Q: What does PBEsol give for a (001) thin film of Ti2Zn (~11 Å thick, outermost Ti replaced by Zr)?
A: The workfunction is 4.28 eV.

Q: What does r²SCAN give for the (110) surface of Fe2CoNiB2 [Fmm2] (5.3 Å film) (remark: doubtful: it includes the strain energy of another functional's geometry)?
A: The surface formation energy is 2.50 J/m^2.

Q: What does PBEsol+D3(BJ) give for the (100) surface of Ga3PAs2 [Pmn21] (4.0 Å film)?
A: The ionisation energy is 5.26 eV.

Q: What does LDA give for WIrO4 [No. 14] (remark: doubtful: it includes the strain energy of another functional's geometry)?
A: The formation energy is -1.67 eV/atom.